DFT results

compound, symmetry, theory, E_f [eV/atom]
Mg2LiGaS4, I-42m, r²SCAN+rVV10+SOC, -1.5